Computed values

Formula  Case  Functional  Remark  Ground-state partial charge on O from Bader analysis [e]
hydroxylated hexagonal La2O3(0001), with 10.0 OH per nm²  surface O atom (bonded to H and 2 La, and to Ta of the adsorbate; donating an H bond to O; 0.1 Å below the adsorbate-free surface's top heavy atom) beside the adsorbed product of the step O-H* + O-Ta(NMe2)4* → (O)2Ta(NMe2)3* + HNMe2 (earlier: Ta(NMe2)5 binds at O-H and loses NMe2 as HNMe2), coverage 0.83 per nm²  r2SCAN on r2SCAN+rVV10 geometries  one of several forms of this termination; the surface is metastable, as it has a lower form; the product may have lower forms  -1.34